| Formula | Space group | Theory | Remark | Result |
|---|---|---|---|---|
| Li2Al2GeTe6 | I-42d | r2SCAN+rVV10 | - | theoretical density 4.38 g/cc; E_compound − E_competing phases 385 meV/atom; cohesive energy 2.94 eV atom⁻¹; electronic DOS g(EF) 0.27 per eV per atom |
| Sc2(CN2)3 | Pm | DFT-r2SCAN | - | E_form -0.73 eV atom⁻¹ |
| Cs3Ti12Al2Sb6 | C2/m | r2SCAN+rVV10 | - | volume 24.4 Å3/atom |
| ThZrBe2Si2 | P-3m1 | DFT-r2SCAN | - | magnetic moment 0.00 μB per atom |
| Zn3BeTe4 (110) surface | P-43m | band alignment in G0W0 (on r2SCAN's bands) | - | IP (G0W0, most stable surface) 6.30 eV; G0W0 electron affinity 3.14 eV |
| Y2ScNi (010) surface | Pnma | DFT-r2SCAN | on (010), C next to Y, H to Sc and Y | adsorption energy ΔE_ads of CH4 dissociated into neighboring fragments, calculated with r2SCAN -1.39 eV |
| Ca15Pd(O2)16 | I4/mmm | DFT-r2SCAN | - | volume 12.0 Å3/atom |
| Nb4Pt4In3Ga | P-43m | r2SCAN+rVV10 | - | theoretical density 11.09 g/cc; cohesive energy 5.78 eV atom⁻¹ |